## intermetallic AgCu9 (110) [#83], slab thickness = 12.2 Å
DFT-HSE06 results
theoretical bandgap: 0.0 eV

## intermetallic Zr6MoRh (100) [#139], slab thickness = 4.6 Å
DFT-PBEsol results
density of states within about 0.2 eV of the Fermi energy: 1.114 states/eV per atom

## intermetallic AgAl, (100) surface slab, t_film ≈ 9 Å, surface ∥ parent {110}_cubic, outermost Al → Ga
DFT-HSE06 results
theoretical bandgap: 0.0 eV

## InAl4BAs6 [#156], S substitutional on As (site 4 of 6), 1 out of 24
DFT-r2SCAN results
unit-cell parameter a: 3.971 Å
unit-cell parameter c: 19.55 Å
doped-site bond distance d_avg, averaged over the 4 nearest neighbours: 2.510 Å
volumetric strain based on volume per atom: -0.315 %